gas-phase silylation Ti(N(CH3)2)2Cl2 + Si2H6 → Ti(N(CH3)2)2(SiH3)Cl + SiH3Cl / ωB97X-D3(BJ) / R_Ti–Cl (reacting bond in reactant 1) 2.23 angstrom / Ti–Cl Mayer bond order in the first reactant (reacting bond) 1.03 / Hirshfeld partial charge on the Ti atom of the first reactant 0.45 e / reactive silicon–silicon bond length in the second reactant 2.33 angstrom / Si–Si Mayer BO (reacting bond of reactant 2) 0.95 / Hirshfeld charge of the reacting Si atom in the second reactant 0.2 e
pre-reaction complex of the gas-phase ligand exchange TiH2Cl2 + AlH3 → TiH3Cl + AlH2Cl, singlet / ωB97X-D3(BJ) / Ti-Cl internuclear distance for the bond broken in going from reactants to products 2.17 angstrom / Ti–Cl Mayer BO (bond cleaved in the reaction) 1.17 / Al-H internuclear distance for the bond broken in going from reactants to products 1.74 angstrom / Al–H Mayer BO (bond cleaved in the reaction) 0.42 / d(Ti–H) for the bond formed by the reaction 1.78 angstrom / Mayer bond order of the Ti–H bond formed in the reaction 0.52
gas-phase proton-transfer reaction TiHCl3 + H2 → TiH2Cl2 + HCl / ωB97X-D3(BJ) / R_Ti–Cl (reacting bond in reactant 1) 2.16 angstrom / Ti–Cl Mayer bond order in the first reactant (reacting bond) 1.17 / Hirshfeld partial charge on the Ti atom of the first reactant 0.44 e / reactive hydrogen–hydrogen bond length in the second reactant 0.76 angstrom / H–H Mayer BO (reacting bond of reactant 2) 1.00